Computed values

Formula, System, Functional, Remark, Result
reaction Ru(C2H5)Cp(CO)2* → Ru(C2H5)Cp(CO)* + CO* on Ru(0001) precovered with 7.5 CO per nm², 1.59 nm² cell, RPBE//rev-vdW-DF2, -, "transition-state level on the energy profile, with the gas-phase reactant as zero 1.93 eV; change in apparent activation energy relative to the clean surface, both measured from the gas phase 2.22 eV"
the reaction Ni(CH2CHCH2)(Cp)* → Ni(CH2CHCH)(Cp)* + H* on Ni/Si-terminated NiSi(111) precovered with 5.2 Cl per nm², 1.16 nm² cell, RPBE//rev-vdW-DF2, "the layer rearranges into a higher form than its reference, and a lower one may exist; the search may have missed a lower arrangement of the layer; the barrier may be too low, as DFT didn't follow the whole path; any barrier to entering the layer is left out", "transition-state level on the energy profile, with the gas-phase reactant as zero 1.72 eV"
dissociation of adsorbed MoOCl4 into adsorbed MoOCl3 and Cl on Al-precovered Mo(110) (14.3 Al atoms per nm²), 1.12 nm² cell, optB88-vdW//rev-vdW-DF2, the same calculation in rev-vdW-DF2 missed its lab check on clean surfaces' barriers, "transition-state level on the energy profile, with the gas-phase reactant as zero -4.08 eV"
reaction Ti(CH3)Cl3* → Ti(CH2)Cl3* + H* on Al-terminated γ-TiAl(110) precovered with 3.7 CH3CH(CH2)CH3 per nm², 1.37 nm² cell, RPBE//rev-vdW-DF2, "the barrier may be too high, as the path starts above the reactants' lowest state; the surface itself rearranges; the layer rearranges into a higher form than its reference, and a lower one may exist; may include a further rebuilding of the surface; any barrier to entering the layer is left out", "transition-state level on the energy profile, with the gas-phase reactant as zero 2.53 eV"
the reaction Co(iPr-amd)2* → Co(CH3CH(CH3)NC(CH2)NCH(CH3)CH3)(iPr-amd)* + H* on Co/Si-terminated CoSi2(110), "iPr-amd: N,N'-diisopropylacetamidinate", RPBE//rev-vdW-DF2, "may be bound too weakly, as this method favours another spin; the barrier may be far too high, as the path may not begin at the reactant's lowest pose", "transition-state level on the energy profile, with the gas-phase reactant as zero 1.74 eV"
CH3CH2OH* dissociation to CH2CH2OH* and H* on the Rh(111) surface with 1.9 preadsorbed EtCp ligands per nm², 1.57 nm² cell, r2SCAN+rVV10//rev-vdW-DF2, the same calculation in rev-vdW-DF2 missed its lab check on clean surfaces' barriers; any barrier to entering the layer is left out; the slab's lower magnetic state isn't used, "transition-state level on the energy profile, with the gas-phase reactant as zero 0.04 eV"
H abstraction from H2O* forming OH* and H* on Ir(211) functionalized with 1.6 acac per nm², "1.82 nm² cell, acac: acetylacetonate", optB88-vdW//rev-vdW-DF2, "the same calculation in rev-vdW-DF2 missed its lab check on clean surfaces' barriers; the layer has a lower arrangement that the search missed; counts from the reactant's rearranged layer; the top may be too high, as its layer is in a higher form than the reactant's; the search may have missed a lower arrangement of the layer; any barrier to entering the layer is left out", "transition-state level on the energy profile, with the gas-phase reactant as zero -0.04 eV"
reaction Si2H6* → 2 SiH3* on Si-terminated tetragonal MoSi2(112) precovered with 4.0 N(CH3)2 per nm², 1.24 nm² cell, RPBE//rev-vdW-DF2, "the barrier may be too high, as the path starts above the reactants' lowest state", "transition-state level on the energy profile, with the gas-phase reactant as zero 2.74 eV; change in apparent activation energy relative to the clean surface, both measured from the gas phase 1.79 eV"
decomposition of AlCl3* to AlCl2* + Cl* over Al/Co-terminated CoAl(110) in the presence of coadsorbed CO (6.6 nm⁻²), 0.91 nm² cell, RPBE//rev-vdW-DF2, "the saddle has no imaginary mode on a rigid slab; the layer rearranges into a higher form than its reference, and a lower one may exist", "transition-state level on the energy profile, with the gas-phase reactant as zero 1.58 eV; change in apparent activation energy relative to the clean surface, both measured from the gas phase 2.06 eV"
reaction Co(iPr-dad)2* → Co(CH3CH(CH3)NCHCNCH(CH3)CH3)(iPr-dad)* + H* on Co/Si-terminated CoSi(100) precovered with 10.2 H per nm², "1.56 nm² cell, iPr-dad: 1,4-diisopropyl-1,4-diazabutadiene", r2SCAN+rVV10//rev-vdW-DF2, the same calculation in rev-vdW-DF2 missed its lab check on clean surfaces' barriers; any barrier to entering the layer is left out; the slab's lower magnetic state isn't used, "transition-state level on the energy profile, with the gas-phase reactant as zero 0.69 eV"
the reaction Al(C2H5)3* → Al(C2H5)2* + C2H5* on Al/Ir-terminated IrAl(110) precovered with 9.8 F per nm², 1.02 nm² cell, r2SCAN+rVV10//rev-vdW-DF2, the same calculation in rev-vdW-DF2 missed its lab check on clean surfaces' barriers; the layer has a lower arrangement that the search missed; the saddle has no imaginary mode on a rigid slab; the surface itself rearranges; the search may have missed a lower arrangement of the layer; may include a further rebuilding of the surface; any barrier to entering the layer is left out, "transition-state level on the energy profile, with the gas-phase reactant as zero -3.10 eV"
the reaction Ti(N(CH3)2)3(Cp)* → Ti(N(CH3)2)2(Cp)* + N(CH3)2* on Si-terminated C54-TiSi2(111) precovered with 4.4 I per nm², 1.82 nm² cell, RPBE//rev-vdW-DF2, "the layer rearranges into a higher form than its reference, and a lower one may exist", "transition-state level on the energy profile, with the gas-phase reactant as zero 2.64 eV"
SiH3CH3* → CH3* + SiH3* step on Si-terminated TaSi2(10-12) already holding 3.9 N(CH3)2* per nm², 1.53 nm² cell, RPBE//rev-vdW-DF2, "the layer rearranges into a higher form than its reference, and a lower one may exist; only an estimate, as no saddle converged", "transition-state level on the energy profile, with the gas-phase reactant as zero 3.64 eV"
the reaction TiCpCl3* → Ti(cyclo[CCHCHCHCH])Cl3* + H* on Al-terminated Al3Ti(110) precovered with 2.9 CH3CH(CH2)CH3 per nm², 1.4 nm² cell, r2SCAN+rVV10//rev-vdW-DF2, "the same calculation in rev-vdW-DF2 missed its lab check on clean surfaces' barriers; the layer rearranges into a higher form than its reference, and a lower one may exist; the search may have missed a lower arrangement of the layer; any barrier to entering the layer is left out", "transition-state level on the energy profile, with the gas-phase reactant as zero 0.06 eV"
reaction Si2H6* → 2 SiH3* on Si-terminated NiSi2(111) precovered with 7.8 CO per nm², 1.15 nm² cell, r2SCAN+rVV10//rev-vdW-DF2, "the same calculation in rev-vdW-DF2 missed its lab check on clean surfaces' barriers; the layer has a lower arrangement that the search missed; counts from the reactant's rearranged layer; the top may be too high, as its layer is in a higher form than the reactant's; the layer is metastable", "transition-state level on the energy profile, with the gas-phase reactant as zero 0.93 eV; change in apparent activation energy relative to the clean surface, both measured from the gas phase 0.42 eV"
"HBr dissociation (HBr* → Br* + H*) on Al3Ta(110), Al terminated, at a Br precoverage of 7.2 per nm²", 1.4 nm² cell, rev-vdW-DF2, this method missed its lab check on clean surfaces' barriers; the layer has a lower arrangement that the search missed; the surface itself rearranges; may include a further rebuilding of the surface; any barrier to entering the layer is left out; the saddle is mainly another motion than the bond's breaking, "transition-state level on the energy profile, with the gas-phase reactant as zero 0.07 eV"
reaction Al(EtCp)(CH3)2* → Al(EtCp)(CH3)* + CH3* on Al-terminated NiAl(100), -, rev-vdW-DF2, this method missed its lab check, "transition-state level on the energy profile, with the gas-phase reactant as zero -2.37 eV"
reaction HCl* → Cl* + H* on Ni-terminated δ-Ni2Si(100) (axes b < a < c) precovered with 5.7 Cl per nm², 1.05 nm² cell, optB88-vdW//rev-vdW-DF2, the same calculation in rev-vdW-DF2 missed its lab check on clean surfaces' barriers; any barrier to entering the layer is left out, "transition-state level on the energy profile, with the gas-phase reactant as zero -0.37 eV"
reaction AlH3(N(CH3)3)* → AlH3* + N(CH3)3* on Al/Sc-terminated Al3Sc(111) precovered with 2.5 Me-amd per nm², "2.03 nm² cell, Me-amd: N,N'-dimethylacetamidinate", rev-vdW-DF2, "this method missed its lab check on clean surfaces' barriers; the layer rearranges into a higher form than its reference, and a lower one may exist; only an estimate, as no saddle converged", "transition-state level on the energy profile, with the gas-phase reactant as zero -0.55 eV"
reaction Rh(CH2CHCH2)(CO)2* → Rh(CO)2* + CH2CHCH2* on Si-terminated MnP-type RhSi(011) (axes b < a < c) precovered with 7.6 I per nm², 1.58 nm² cell, r2SCAN+rVV10//rev-vdW-DF2, "the same calculation in rev-vdW-DF2 missed its lab check on clean surfaces' barriers; the surface itself rearranges; the layer rearranges into a higher form than its reference, and a lower one may exist; only an estimate, as no saddle converged", "transition-state level on the energy profile, with the gas-phase reactant as zero 2.03 eV"
surface step SiH3N(CH3)2* → N(CH3)2* + SiH3* on Si-terminated tetragonal WSi2(112) with a preadsorbed F coverage of 14.5 nm⁻², 1.24 nm² cell, RPBE//rev-vdW-DF2, "the layer has a lower arrangement that the search missed; the barrier may be too high, as the path starts above the reactants' lowest state; the surface itself rearranges; the layer rearranges into a higher form than its reference, and a lower one may exist; may include a further rebuilding of the surface", "transition-state level on the energy profile, with the gas-phase reactant as zero 3.94 eV; change in apparent activation energy relative to the clean surface, both measured from the gas phase 3.54 eV"
"SiH3N(CH3)2(ads) → N(CH3)2(ads) + SiH3(ads) on NbSi2(10-12) (Si termination, Nb precoverage 16.9 nm⁻²)", 1.53 nm² cell, r2SCAN+rVV10//rev-vdW-DF2, "the same calculation in rev-vdW-DF2 missed its lab check on clean surfaces' barriers; the surface itself rearranges; counts from the reactant's rearranged layer; the layer is metastable; only an estimate, as no saddle converged", "transition-state level on the energy profile, with the gas-phase reactant as zero -3.35 eV"